crystal  space group  case  functional  remark  result
low quartz (SiO2)  -  complex of a carbon substitutional on silicon and an aluminum substitutional on silicon (C_Si–Al_Si), charge +1, spin 1, about C1 symmetry, nucleus: O with 1 Si at 1.60 Å and 1 Al at 1.68 Å, 5.17 Å from the atom with the most spin  PBEsol on HSE06 geometries  -  ¹⁷O hyperfine coupling (Axx + Ayy + Azz)/3 -1.77 MHz; ¹⁷O dipolar hyperfine coupling T (A∥ = a_iso + 2T) -9.19 MHz; ¹⁷O CQ -3.11 MHz; local spin population from Voronoi analysis 0.119 electrons
m-HfO2  -  cobalt interstitial (Co_i), charge +3, spin 1, about Ci symmetry, nucleus: O with 1 Co at 1.82 Å and 3 Hf at 2.18 to 2.24 Å, 1.82 Å from the atom with the most spin, mean of 2 alike  r²SCAN on HSE06 geometries  in a test radical the isotropic part was over 25% off the all-electron value  ¹⁷O hyperfine coupling (Axx + Ayy + Azz)/3 -4.77 MHz; ¹⁷O dipolar hyperfine coupling T (A∥ = a_iso + 2T) -5.07 MHz
α-Al2O3  R-3c  C on Al's site next to a vacancy of O, charge 0, spin 1/2, about C1 symmetry, nucleus: O with 1 C at 1.47 Å and 3 Al at 1.94 to 2.13 Å, 1.47 Å from the atom with the most spin  r²SCAN on HSE06 geometries  this charge is never the stable one; in a test radical the isotropic part was over 25% off the all-electron value  ¹⁷O hyperfine coupling (Axx + Ayy + Azz)/3 -17.6 MHz; ¹⁷O dipolar hyperfine coupling T (A∥ = a_iso + 2T) -7.71 MHz